Computed values

Calculations on monoclinic S$_{6}$SnTa$_{2}$ [C2/m, #12] with DFT (PBE) (remark: doubtful: it includes the strain energy of another functional's geometry) yield an energy of formation of -0.78 eV/atom.
With DFT (PBE), we obtain for InGaSTe [Pm] an energy of formation of -0.39 eV/atom.
Calculations on cubic H$_{6}$K$_{2}$MgZn [Fm$\bar{3}$m, #225] with DFT (PBEsol) yield an energy of formation of -0.19 eV/atom.
With DFT (PBE), we obtain for orthorhombic Si$_{8}$Ta$_{3}$Zr [Amm2, #38] an energy of formation of -0.36 eV/atom.
Calculations on monoclinic C$_{6}$PbSi$_{5}$ [Cm, #8] with DFT (PBEsol) yield an energy of formation of 0.14 eV/atom.
With DFT-LDA, we obtain for orthorhombic MoN$_{4}$Ti$_{3}$ [Cmmm, #65] (remark: doubtful: it includes the strain energy of another functional's geometry) an energy of formation of -1.79 eV/atom.
With DFT-LDA, we obtain for tetragonal ClNNi$_{2}$ [P$\bar{4}$m2, #115] an energy of formation of -0.11 eV/atom.
Calculations on tetragonal Hf$_{3}$NbO$_{8}$ [P$\bar{4}$m2, #115] with DFT (r2SCAN) (remark: doubtful: it includes the strain energy of another functional's geometry) yield an energy of formation of -3.52 eV/atom.